| compound | case | functional | remark | shortest axis of the pseudocubic unit cell [Å] | length of the middle pseudocubic axis [Å] | longest pseudocubic axis [Å] |
|---|---|---|---|---|---|---|
| Sn-doped orthorhombic Pbcn Hf0.5Zr0.5O2 with 6.25% of cation sites doped | clamped to the polar phase's (001) plane at 0% biaxial strain, in its own lowest orientation, one quasi-random Hf15Zr15Sn2O64 cell | r²SCAN | not checked against measurements | 5.047 | 5.275 | 5.631 |
| polar orthorhombic (Pca21) Hf0.5Zr0.5O2 with Al on 6.25% of the cation sites and Ta on 6.25% of the cation sites | clamped to the polar phase's (001) plane at +2% biaxial strain, in its own lowest orientation, one quasi-random Hf14Zr14Al2Ta2O64 cell | r²SCAN | not checked against measurements | 4.972 | 5.110 | 5.379 |